First-principles data

## amorphous InGaZnO4 of low density (5.53 g/cm³), O atom (neighbours Ga at 1.80 Å (which has 4 O), Zn at 1.94 Å (4 O), In at 2.22 Å (6 O); 2.55 Å from the defect) at an O vacancy holding two H (charge +1; as two H on metals; the missing O was bonded to 2 In, 1 Ga and 1 Zn; nearest metals Ga at 1.7 Å, Zn at 2.0 Å, In at 2.6 Å, In at 2.9 Å and Ga at 3.1 Å)
r²SCAN results
remark: a learned potential made the glass; the structure isn't a minimum in HSE06; this form is never the stable one in HSE06
s-orbital spin population in the atom's PAW sphere: 0.002 electrons
p-projected spin density integrated over the atomic PAW sphere: 0.040 electrons

## amorphous SiO2 with 4.1 OH per nm², hexafluoroacetylacetone (enol) adsorbed, 1.45 nm² cell
transition-state theory on optB88-vdW//r2SCAN+rVV10 results
remark: not checked against measurements; one patch of a glass that a learned potential made; the slab has a lower form
Arrhenius Ea for molecular desorption at 250 °C: 0.96 eV
log10 k_des (k_des in s⁻¹) for desorption of the intact molecule at 150 °C: 6.8
log10 k_des (k_des in s⁻¹) for desorption of the intact molecule at 250 °C: 9.0
log10 k_des (k_des in s⁻¹) for desorption of the intact molecule at 350 °C: 10.5
log10 k_des (k_des in s⁻¹) for desorption of the intact molecule at 450 °C: 11.5